{"compound": "C2H5 + O → C2H4 + OH reaction with all species adsorbed on Ir(100)", "method": "rev-vdW-DF2", "remark": "a lower path, on which other bonds change too, may exist", "C-H bond length in the transition state (breaking bond) [Å]": 1.32, "H-O bond length in the transition state (forming bond) [Å]": 1.34, "magnitude of the imaginary vibrational wavenumber at the saddle point, slab kept rigid [cm⁻¹]": 1439, "net Bader charge on the adsorbate in the activated complex [e]": -0.67, "ZPE(TS) − ZPE(reactant state) [eV]": -0.15}
{"compound": "reaction Ru(hfac)2(CO)2* + O* → Ru(CF3C(O)CC(CF3)O)(hfac)(CO)2* + OH* on Ru(0001) precovered with 5.0 O per nm²", "system": "1.59 nm² cell, hfac: hexafluoroacetylacetonate", "method": "rev-vdW-DF2", "C-H bond length in the transition state (breaking bond) [Å]": 1.58, "H-O bond length in the transition state (forming bond) [Å]": 1.11, "magnitude of the imaginary vibrational wavenumber at the saddle point, slab kept rigid [cm⁻¹]": 562, "net Bader charge on the adsorbate in the activated complex [e]": -1.97, "ZPE(TS) − ZPE(reactant state) [eV]": -0.17}
{"compound": "reaction Rh(cod)(Cp)* + O* → Rh(cyclo[CH2CH2CHCHCH2CHCHCH])(Cp)* + OH* on Rh(211) precovered with 7.9 O per nm²", "system": "1.78 nm² cell, cod: 1,5-cyclooctadiene", "method": "rev-vdW-DF2", "remark": "the barrier may be too high, as the path starts above the reactants' lowest state; the layer rearranges into a higher form than its reference, and a lower one may exist", "C-H bond length in the transition state (breaking bond) [Å]": 1.28, "H-O bond length in the transition state (forming bond) [Å]": 1.34, "magnitude of the imaginary vibrational wavenumber at the saddle point, slab kept rigid [cm⁻¹]": 985, "net Bader charge on the adsorbate in the activated complex [e]": 0.05, "ZPE(TS) − ZPE(reactant state) [eV]": -0.07}